First-principles data

gallium mononitride (GaN), silicon at the nitrogen position (Si_N), charge 0, spin 1/2, about C1 symmetry, nucleus: Ga with 3 N at 1.91 to 1.93 Å and 1 Si at 2.31 Å, 2.31 Å from the atom with the most spin | HSE06 | CQ(⁶⁹Ga) 32.0 MHz | nuclear quadrupole coupling asymmetry η 0.18 | Voronoi spin population of the atom 0.162 electrons | site-projected net spin of s character (PAW sphere) 0.014 electrons | l = 1 component of the spin population in the atom's PAW sphere 0.097 electrons | d-orbital spin population in the atom's PAW sphere 0.022 electrons
indium gallium zinc oxide (InGaZnO4) (P2/m), indium vacancy (V_In), Ga and Zn ordered in rows, charge -2, spin 1/2, on the In site with 6 O at a mean 2.19 Å, about Cs symmetry, nucleus: Ga with 5 O at 1.87 to 2.17 Å, 4.8 Å from the atom with the most spin, mean of 2 alike | r2SCAN on HSE06 geometries | CQ(⁶⁹Ga) 8.13 MHz | Voronoi spin population of the atom 0.000 electrons
β-gallium sesquioxide, gallium vacancy paired with nitrogen at the oxygen position (V_Ga–N_O), charge +3, spin 1/2, on the Ga site with 4 O at a mean 1.84 Å and the O site with 3 Ga at a mean 1.91 Å, about Cs symmetry, nucleus: Ga with 5 O at 1.89 to 2.03 Å, 3.27 Å from the atom with the most spin, mean of 2 alike | HSE06 | CQ(⁶⁹Ga) 18.7 MHz | nuclear quadrupole coupling asymmetry η 0.26 | Voronoi spin population of the atom 0.002 electrons | l = 1 component of the spin population in the atom's PAW sphere 0.001 electrons | d-orbital spin population in the atom's PAW sphere 0.001 electrons